| compound | system | theory | remark | initial-state O 1s binding-energy shift (relative to its element's mean in the defect-free film) [eV] | initial-state O 1s binding-energy shift (relative to the same atom without the defect) [eV] |
|---|---|---|---|---|---|
| low-density amorphous InGaZnO$_4$ (5.24 g/cm³) | O atom (bonded to 2 Ga and 1 Zn; 3.77 Å from the defect) at interstitial H (charge -1; as a hydroxyl; nearest metals Ga at 2.4 Å, Zn at 2.5 Å, Ga at 2.6 Å, Zn at 2.6 Å and Zn at 3.0 Å) | DFT-r2SCAN | not checked against measurements; a learned potential made the glass; metals trap two of the electrons, and in HSE06 such forms are almost never as stable as charge +1; includes a lasting rearrangement of the glass; without the cell's charged background, about 0.2 eV higher per unit of positive charge; with the core hole its sign may differ | -0.02 | 0.24 |